crystal	space group	case	method	remark	result
Ge₄IrPt₃	Pm, #6	neutral Pt vacancy defect (Vac_Pt) (site 1 of 3), 32-site supercell	DFT-HSE06	-	electronic density of states near the Fermi level (within about 0.4 eV) 0.198 states/eV per atom
CoMn₂Sn	F4̄3m, #216	-	SCAN+rVV10	-	electronic density of states near the Fermi level (within about 0.4 eV) 0.818 states/eV per atom; DOS spin polarization near E_F -56.52 %; largest atomic spin magnetic moment 3.396 μB
Al₈CoRhRu₆	Cmmm, #65	-	DFT (LDA)	doubtful	electronic density of states near the Fermi level (within about 0.4 eV) 0.657 states/eV per atom
CaGaRhY	Amm2, #38	-	TASK	-	electronic density of states near the Fermi level (within about 0.4 eV) 0.611 states/eV per atom
CoGe₄Hf₂Ni	Pm, #6	-	DFT-r2SCAN	-	electronic density of states near the Fermi level (within about 0.4 eV) 0.408 states/eV per atom
InPt₃	P6₃/mmc, #194	neutral Pt antisite on the In site (Pt_In), 24-site supercell	DFT-r2SCAN	-	electronic density of states near the Fermi level (within about 0.4 eV) 0.883 states/eV per atom
CuNiSn₂	P3̄m1, #164	Al at the Sn position (Al_Sn), 1 out of 18	r²SCAN+SOC	-	electronic density of states near the Fermi level (within about 0.4 eV) 0.388 states/eV per atom
RuIr2NiAl4	P4mm	-	TPSS	-	electronic density of states near the Fermi level (within about 0.4 eV) 0.261 states/eV per atom
CoFe₂Pt₃	P4/mmm, #123	-	DFT-HSE06	-	electronic density of states near the Fermi level (within about 0.4 eV) 0.419 states/eV per atom; DOS spin polarization near E_F -48.33 %; largest atomic spin magnetic moment 3.482 μB
Mg14InSn	P4/mmm	neutral N interstitial, 32-atom cell	TM	-	electronic density of states near the Fermi level (within about 0.4 eV) 0.405 states/eV per atom
NiPo	P63/mmc	Au substituting for Ni, 1 in 16	DFT-HSE06	-	electronic density of states near the Fermi level (within about 0.4 eV) 0.432 states/eV per atom
Hf₅In	P4/mmm, #123	Ti at the Hf position (Ti_Hf) (site 3 of 3), 1 out of 20	optB88-vdW	-	electronic density of states near the Fermi level (within about 0.4 eV) 1.109 states/eV per atom